## zinc-blende GaAs in F-43m, Ga on As's site next to N on As's site, charge 0, spin 1, about Cs symmetry, nucleus: N with 4 Ga at 2.04 to 2.06 Å, part of the defect, 3.96 Å from the atom with the most spin
hybrid DFT (HSE06) results
remark: the ground state is unsure
a_iso(¹⁴N): -0.81 MHz
¹⁴N anisotropic hyperfine constant b (A∥ = a + 2b): -0.11 MHz
e²Qq/h (¹⁴N): -0.49 MHz
asymmetry parameter of the electric-field-gradient (EFG) tensor: 0.32
net unpaired spin inside the atomic Voronoi polyhedron: -0.003 electrons
site-projected net spin of s character (PAW sphere): -0.001 electrons

## h-BN in P6₃/mmc, hexagonal, O_N-O_N associate, at the measured lattice, charge +1, spin 1/2, about Cs symmetry, nucleus: N with 3 B at 1.45 Å, 3.9 Å from the atom with the most spin, mean of 2 alike
DD-PBE0 on HSE06 geometries results
a_iso(¹⁴N): 0.61 MHz
¹⁴N anisotropic hyperfine constant b (A∥ = a + 2b): 0.17 MHz
e²Qq/h (¹⁴N): -0.06 MHz
net unpaired spin inside the atomic Voronoi polyhedron: 0.002 electrons

## β-N₄Si₃, Si_N-O_N associate, charge -1, spin 1/2, on the N site with 3 Si at a mean 1.74 Å and the N site with 3 Si at a mean 1.74 Å, about C1 symmetry, nucleus: N with 3 Si at 1.65 to 1.75 Å, 1.75 Å from the atom with the most spin
hybrid DFT (HSE06) results
a_iso(¹⁴N): 9.04 MHz
¹⁴N anisotropic hyperfine constant b (A∥ = a + 2b): 1.89 MHz
e²Qq/h (¹⁴N): -1.93 MHz
asymmetry parameter of the electric-field-gradient (EFG) tensor: 0.62
net unpaired spin inside the atomic Voronoi polyhedron: 0.039 electrons
site-projected net spin of s character (PAW sphere): 0.003 electrons

## wurtzite GaN in P63mc, Cd on Ga's site next to Fe on Ga's site, charge 0, spin 2, about C1 symmetry, nucleus: N with 3 Ga at 1.95 to 1.97 Å and 1 Fe at 1.96 Å, 1.96 Å from the atom with the most spin
DD-PBE0 on HSE06 geometries results
a_iso(¹⁴N): 6.93 MHz
¹⁴N anisotropic hyperfine constant b (A∥ = a + 2b): 1.44 MHz
e²Qq/h (¹⁴N): -0.69 MHz
net unpaired spin inside the atomic Voronoi polyhedron: 0.173 electrons

## monoclinic O₂Zr in P2₁/c, monoclinic, N_O-La_Zr associate, charge +3, spin 1/2, on the O site with 3 Zr at a mean 2.09 Å, about C1 symmetry, nucleus: N with 2 O at 1.34 to 1.36 Å, 2 Zr at 2.54 to 2.58 Å and 1 La at 3.00 Å, part of the defect and with the most spin
r2SCAN on HSE06 geometries results
remark: in a test radical the isotropic part was over 25% off the all-electron value
a_iso(¹⁴N): 58.8 MHz
¹⁴N anisotropic hyperfine constant b (A∥ = a + 2b): 40.8 MHz

## AlN, Ca_Al defect, charge +1, spin 1, about Cs symmetry, nucleus: N with 4 Al at 1.86 to 1.91 Å, 2.8 Å from the atom with the most spin, mean of 2 alike
PBEsol on HSE06 geometries results
a_iso(¹⁴N): 0.97 MHz
¹⁴N anisotropic hyperfine constant b (A∥ = a + 2b): 1.89 MHz
e²Qq/h (¹⁴N): -0.11 MHz
net unpaired spin inside the atomic Voronoi polyhedron: 0.073 electrons

## Si2N2O in Cmc21, B on Si's site next to N on O's site, charge 0, spin 1, about C1 symmetry, nucleus: N with 1 B at 1.56 Å and 2 Si at 1.72 Å, 2.47 Å from the atom with the most spin
r2SCAN on HSE06 geometries results
remark: in a test radical the isotropic part was over 25% off the all-electron value
a_iso(¹⁴N): 7.09 MHz
¹⁴N anisotropic hyperfine constant b (A∥ = a + 2b): 2.77 MHz

## rutile O₂Sn in P4₂/mnm, tetragonal, N_O-Ga_Sn associate, charge -1, spin 1/2, about C2v symmetry, nucleus: N with 1 Ga at 2.03 Å and 2 Sn at 2.11 Å, part of the defect and with the most spin
DD-PBE0 on HSE06 geometries results
a_iso(¹⁴N): 30.3 MHz
¹⁴N anisotropic hyperfine constant b (A∥ = a + 2b): 41.5 MHz
e²Qq/h (¹⁴N): 4.22 MHz
net unpaired spin inside the atomic Voronoi polyhedron: 0.942 electrons

## bixbyite In2O3 in Ia-3, Ga on In's site next to N on O's site, charge +2, spin 1/2, on the In site with 6 O at a mean 2.19 Å, about C1 symmetry, nucleus: N with 1 O at 1.36 Å, 1 Ga at 1.92 Å and 1 In at 2.54 Å, part of the defect and with the most spin
hybrid DFT (HSE06) results
a_iso(¹⁴N): 31.2 MHz
¹⁴N anisotropic hyperfine constant b (A∥ = a + 2b): 35.9 MHz
e²Qq/h (¹⁴N): -5.07 MHz
asymmetry parameter of the electric-field-gradient (EFG) tensor: 0.68
net unpaired spin inside the atomic Voronoi polyhedron: 0.713 electrons
site-projected net spin of s character (PAW sphere): 0.020 electrons